[GGA-PBEsol] MgSc5Pt4 in P4/mmm, point defect Mg_Sc (q = 0) (site 1 of 3), pure-element reservoirs, 40-atom supercell: formation enthalpy = 0.57 eV
[rSCAN] ordered MgS0.8Se0.2(100) surface in I4/mmm, slab thickness = 3.7 Å: calculated minimum direct energy gap = 2.170 eV
[HSE] Pb2CdSTe2 in P-3m1, point defect Te_Cd (q = 0), 24-atom simulation cell: calculated widest band gap in the vicinity of the Fermi level = 0.338 eV, calculated energy gap between occupied and unoccupied states = 0.000 eV
[DFT-LDA] A15 niobium-germanium, point defect Y_Nb, 1 of 24 replaced (remark: doubtful: the average over energy may be far from the value at the Fermi level itself, and can even change the other way): electronic DOS in a window of about ±0.4 eV centered on the Fermi energy = 1.069 states/eV per atom
[HSEsol] InAsS3, point defect Ti_As in a sheet, 1 of 4 replaced (remark: doubtful): calculated widest band gap in the vicinity of the Fermi level = 1.510 eV
[MACE-MPA-0 (machine-learned potential)] Rb4IrO4 in I4/m (remark: not the ground state): stiffness matrix element C44 = 5.40 GPa, Poisson's ratio (Hill) = 0.343, longitudinal acoustic velocity (polycrystalline average) = 2.787 km s⁻¹, polycrystalline transverse sound velocity = 1.363 km s⁻¹, Debye temperature from elastic constants = 162.8 K
[r2SCAN+rVV10] MgHfPd2 in Fm-3m, point defect Mn_Hf, 1 of 8 replaced: substitutional energy = 0.59 eV
[GGA-PBEsol] Zr4GaPN2(11-20) surface in P-6m2, slab thickness = 6.6 Å: electron work function = 3.13 eV
[r²SCAN] Cs2CdNiF6 in Fm-3m (remark: not the ground state): volume = 16.1 Å³ per atom
[v2-sregTM] Ca3IrAl3Si2, (10-10) thin film, thickness: approx. 12 Å, indexing: ordered cell, substitution: Sr for outermost Ca: electron work function = 2.52 eV
[r2SCAN+SOC] Nb2AlSb3 in P-4m2, neutral Sb interstitial, 24-atom cell, from the pure elements (remark: doubtful: it includes the strain energy of another functional's geometry): formation enthalpy = 6.27 eV
[SevenNet-l3i5 (machine-learned potential)] TaSi2 in P3212, Mn substituting for Ta, 1 in 9: substitutional energy = 1.34 eV
[HSE] ordered In0.25Al0.75P(010) surface in Cm, slab thickness = 9.8 Å: surface energy = 0.79 J m-2
[rVV10] SnGeO3 in P2_1/c: hole effective mass (harmonic mean over directions) = 1.462 m_e, G_VRH = 10.05 GPa, isotropic Young's modulus in the Voigt–Reuss–Hill (VRH) scheme = 26.15 GPa, Poisson's ratio (Hill) = 0.301
[r²SCAN] zinc-blende magnesium selenide in F-43m, point defect Cr_Mg, 1 of 27 replaced: cell length a = 5.944 Å, average distance from the dopant site to its 4 nearest neighbors = 2.549 Å, volume change per atom = -0.151 %
[HSE] BaCu2S2 in Pnma, neutral Ba vacancy, 40-atom cell (remark: doubtful: the run may have ended in a false, metastable or unconverged electronic or spin state): calculated widest band gap in the vicinity of the Fermi level = 1.992 eV, calculated energy gap between occupied and unoccupied states = 0.000 eV [lab value: undoped BaCu2S2 (α, Pnma): band gap = 2.3 eV]